Calculated properties

Compound, Symmetry, Case, Functional, Remark, Result
rhombohedral Mg3Ni2In2, "R-3m, #166", "neutral vacant In site, 28-atom cell, from the pure elements", PET-OMat-S (machine-learned potential), -, energy of formation 1.6 eV
Sr2HfSnO6, P21/c, "Sc substituting for Hf, 1 in 4", DFT-PBEsol, -, substitution energy 2.8 eV
Hf3TaSe8, -, two-dimensional crystal, r2SCAN+D3(BJ), -, electron work function 5.0 eV
Sc2Zr3N4, P-3m1, -, DFT-PBEsol, -, enthalpy of formation -1.8 eV per atom
orthorhombic SrO2 (strontium dioxide), "Cmcm, #63", "Rb-on-Sr substitution, 1 in 12", DFT (r2SCAN), -, lattice parameter along the a axis 5.258 Å; b-axis lattice constant 8.182 Å; lattice constant c 4.943 Å; average distance from the dopant site to its 8 nearest neighbors 2.764 Å; volume change per atom 1.989 %
cubic IrRhZnIn, "P-43m, #215", -, DFT (r2SCAN), -, isotropic shear modulus μ (Hill approximation) 84.84 GPa; VRH-averaged elastic modulus E 222.8 GPa; C11 281.8 GPa; C12 157.3 GPa; C44 104.4 GPa; Poisson's ratio νH in the Hill approximation 0.313
rhombohedral SrTlSCl, "R3m, #160", "N-on-S substitution, 1 in 7", TASK, "doubtful: differences from other cells or methods may come from unequal k-meshes, smearings or other settings", maximum site-projected spin moment 0.633 μ_B
rhombohedral Y8PTe4Se3, "R-3m, #166", "neutral He interstitial, 32-atom cell", DFT-PBEsol, -, electronic DOS in a window of about ±0.4 eV centered on the Fermi energy 0.410 states/eV per atom
trigonal ordered K0.5Na0.5CuTe, "P-3m1, #164", "Sb-on-Te substitution, 1 in 8", MACE-MPA-0 (machine-learned potential), -, substitution energy 0.9 eV
tetragonal TaNb2C3, "P4/nmm, #129", "(100) facet, 7.9 Å film", HISS+SOC, -, electron work function 3.9 eV
IrGa2, P-62m, -, SevenNet-l3i5 (machine-learned potential), -, wavenumber of the lowest-lying optical phonon at the Brillouin zone centre (negative if imaginary) 34.42 cm^-1
rhombohedral Ti2V2C3N, "R-3m, #166", -, SevenNet-l3i5 (machine-learned potential), without LO-TO splitting, highest-frequency Γ mode without LO–TO splitting 690 cm^-1
tetragonal Nb2Ir2In, "P4/mbm, #127", "(100) facet, 3.8 Å film", BEEF-vdW, -, electron work function 4.6 eV
Ga3Al3AsSb5, Pm, "In substituting for Ga (site 1 of 3), 1 in 6", hybrid DFT (HSE06), -, computed largest energy gap near the Fermi level 0.965 eV; computed occupied-unoccupied gap 0.965 eV
orthorhombic Mg3Pd3Ga2, "Cmcm, #63", "(110) facet, 7.7 Å film", optB88-vdW, -, electronic DOS in a window of about ±0.2 eV centered on the Fermi energy 0.406 states/eV per atom
tetragonal YPt3As, "I4mm, #107", "(100) facet, 6.0 Å film", MS-B86bl, -, electronic DOS in a window of about ±0.2 eV centered on the Fermi energy 0.500 states/eV per atom
LaIrAl2, R3m, -, DFT-PBEsol, -, electronic DOS in a window of about ±0.4 eV centered on the Fermi energy 0.676 states/eV per atom
orthorhombic Ti3Cu4Si4, "Immm, #71", -, DFT-PBEsol, -, electronic DOS in a window of about ±0.4 eV centered on the Fermi energy 0.566 states/eV per atom
TcP3, Pnma, "(010) surface, 6.1 Å film", DFT (r2SCAN), -, surface energy 1.6 J/m2
tetragonal RuGa, "P4/mmm, #123", "In-on-Ga substitution, under -1.5% of biaxial strain in the (001) plane, 25% In", MGGAC, -, electronic DOS in a window of about ±0.4 eV centered on the Fermi energy 0.813 states/eV per atom
trigonal InAl5P3As3, "P3m1, #156", "Sn-on-Al substitution (site 4 of 5), 20% Sn", DFT (LDA), -, electronic DOS in a window of about ±0.4 eV centered on the Fermi energy 0.313 states/eV per atom
YCuSnS3, Ama2, -, DFT (r2SCAN), -, mean atomic volume 22 Å³/atom
rhombohedral Co3Al4, "R-3m, #166", "(0001) facet, 6.4 Å film", WC, doubtful: it includes the strain energy of another functional's geometry, surface energy 1.8 J/m2
MgTiCuIn, P4mm, -, PET-OMat-S (machine-learned potential), -, isotropic shear modulus μ (Hill approximation) 39.72 GPa; VRH-averaged elastic modulus E 101.4 GPa; C11 120.4 GPa; C12 56.65 GPa; C13 53.17 GPa; C33 115.2 GPa